SevenNet-0 (machine-learned potential) gives orthorhombic Mo6B3C in Amm2, #38 (-1.5% biaxial strain in (001), no Poisson relaxation) (remark: without LO-TO splitting) a highest zone-center phonon frequency of 669 cm-1. r2SCAN-L predicts that monoclinic CdMg2BeTe4 in Cm, #8 has a volume of 30.8 Å³/atom. PET-OMat-S (machine-learned potential) gives MnFe2Si in Fm-3m (+1.6% biaxial strain in the (110) plane) (remark: without LO-TO splitting) a highest zone-center phonon frequency of 347 cm-1. r2SCAN gives W6PtAl in Pm-3 an electron-phonon coupling constant λ of 0.285 and an electrons' mean free path at 300 K of 7.062 nm. PBEsol gives Y2NiCu in Amm2 a Poisson's ratio (Hill average) of 0.350, a longitudinal speed of sound in a polycrystal of 4.295 km/s, a transverse speed of sound in a polycrystal of 2.061 km/s and an elastic Debye temperature of 254.1 K. AM05 predicts that tetragonal NbTaLu2O8 in I-4, #82 has a mean electron effective mass of 3.00 m_e. GAM gives orthorhombic AuBa2O3 in Immm, #71 a calculated band gap of 0.00 eV. rVV10 gives monoclinic Sn2CdI6 in C2/m, #12 a formation energy of -0.89 eV/atom. SevenNet-0 (machine-learned potential) gives hexagonal Cr2CSn in P6_3/mmc, #194 a volume of 12.7 Å³/atom. PBEsol gives Mg5S4Se in R3m an elastic constant C13 of 37.53 GPa, an elastic constant C33 of 91.37 GPa, an elastic constant C44 of 14.79 GPa, a Poisson's ratio (Hill average) of 0.358, a longitudinal speed of sound in a polycrystal of 5.786 km/s and a transverse speed of sound in a polycrystal of 2.725 km/s. r2SCAN predicts that Al2AsSb in P-4m2 (-1.5% uniaxial strain along [110]) has a volume of 25.9 Å³/atom. LDA gives LaIr2Al2B in P4/mmm a density of states within about 0.2 eV of the Fermi level of 0.672 states/eV per atom. r2SCAN predicts that Mo5W3 in P4/mmm has a phonon-limited resistivity at 300 K of 6.0 μΩ cm. HSE06 gives SrAuSb in P-6m2 (+1.6% uniaxial strain along [11-20], other dimensions held) a calculated band gap of 0.00 eV. SCAN0 predicts that NaCuHgSnSe4 in I-4 (+1.2% biaxial strain in the (110) plane) has a calculated smallest direct gap of 1.425 eV. rMS-RPBEl gives cubic RuV2Ta in F-43m, #216 a density of states within about 0.2 eV of the Fermi level of 0.652 states/eV per atom and a mean Fermi velocity of 4.404 10⁵ m/s.